Computed values

With r2SCAN+rVV10 in VASP, we obtain for a single Ti adatom on Al(111) under 1.5% of biaxial tension (remark: not checked against measurements) a hopping barrier along the easiest diffusion direction of 0.167 eV.
With r2SCAN+rVV10, we obtain for a lone Y adatom on the Ru(0001)-(1×1)-H surface with H at the fcc sites (remark: this method missed its lab check on barriers; the adatom is metastable, as it's lower once it enters or rearranges the surface) a hopping barrier along the easiest diffusion direction of 0.497 eV.
With r2SCAN+rVV10, we obtain for a single W adatom on Mo(110) with 0.25 ML Pt substituted into the top layer (remark: not checked against measurements; the added element's arrangement is assumed) a hopping barrier along the easiest diffusion direction of 1.194 eV and a barrier for replacement of a surface-layer atom by the adatom (exchange process) of 1.158 eV.
Calculations on a single W adatom on Si(100)-(2×1), with one H on each dimer atom with HSE06//r2SCAN+rVV10 (remark: the same calculation in r2SCAN+rVV10 missed its lab check on barriers; the adatom is metastable, as it's lower once it enters or rearranges the surface; it may sink or react before it hops; it lies within the top layers, so is no ordinary adatom; it has partly or wholly broken a bond of the surface; assumes that the spin changes freely along the path) yield a hopping barrier along the easiest diffusion direction of 1.182 eV.
Calculations on Co/wurtzite ZnO(10-10) (single adatom, bare surface) with DFT-PBEsol (remark: the same calculation in r2SCAN+rVV10 missed its lab check on barriers; functionals disagree on its spin) yield a hopping barrier along the easiest diffusion direction of 0.767 eV and an adatom migration barrier for hopping in the second most favourable direction of 1.770 eV.
With RPBE, we obtain for an isolated Sn adatom on O-terminated TiN(111) (a full O monolayer in place of the next N layer) (remark: the same calculation in r2SCAN+rVV10 missed its lab check on barriers; an idealized termination) a hopping barrier along the easiest diffusion direction of 0.265 eV.
With DFT-PBEsol, we obtain for a F monomer on bare GaAs(110) (remark: the same calculation in r2SCAN+rVV10 missed its lab check on barriers) a hopping barrier along the easiest diffusion direction of 0.681 eV and an adatom migration barrier for hopping in the second most favourable direction of 1.305 eV.
Calculations on a single Fe atom adsorbed on Rh(100) with DFT-PBEsol (remark: the same calculation in r2SCAN+rVV10 missed its lab check on barriers) yield a hopping barrier along the easiest diffusion direction of 0.909 eV and a barrier for replacement of a surface-layer atom by the adatom (exchange process) of 1.363 eV.
With r2SCAN+rVV10, we obtain for a single Ru atom adsorbed on Ag(111) at a biaxial strain of −1.5% (remark: not checked against measurements) a hopping barrier along the easiest diffusion direction of 0.032 eV.
With RPBE, we obtain for a single Re adatom on Ta(110) (remark: the same calculation in r2SCAN+rVV10 missed its lab check on barriers) a hopping barrier along the easiest diffusion direction of 0.858 eV.
Calculations on a single Ir atom adsorbed on monolayer WSe2 with rev-vdW-DF2 (remark: the same calculation in r2SCAN+rVV10 missed its lab check on barriers) yield a hopping barrier along the easiest diffusion direction of 1.118 eV.
Calculations on a single Mn atom adsorbed on the Cu(110) surface at a biaxial tensile strain of 3% with r2SCAN+rVV10 (remark: not checked against measurements; the adatom is metastable, as it's lower once it enters or rearranges the surface) yield a hopping barrier along the easiest diffusion direction of 0.115 eV, an adatom migration barrier for hopping in the second most favourable direction of 1.096 eV and a barrier for replacement of a surface-layer atom by the adatom (exchange process) of 0.263 eV.
Calculations on a single Nb atom adsorbed on Au(111) with r2SCAN+rVV10 (remark: this method missed its lab check on barriers; the adatom is metastable, as it's lower once it enters or rearranges the surface) yield a hopping barrier along the easiest diffusion direction of 0.031 eV and a barrier for replacement of a surface-layer atom by the adatom (exchange process) of 0.253 eV.
With r2SCAN+rVV10, we obtain for a single Ni atom adsorbed on monolayer MoSe2 (remark: this method missed its lab check on barriers) a hopping barrier along the easiest diffusion direction of 0.980 eV.
With r2SCAN+rVV10, we obtain for a single Co adatom on Pt(111) with a quarter monolayer of S (remark: not checked against measurements; the added element's arrangement is assumed) a hopping barrier along the easiest diffusion direction of 0.370 eV.
With RPBE, we obtain for a single Au adatom on W(110) under 1.5% of biaxial tension (remark: not checked against measurements) a hopping barrier along the easiest diffusion direction of 0.189 eV.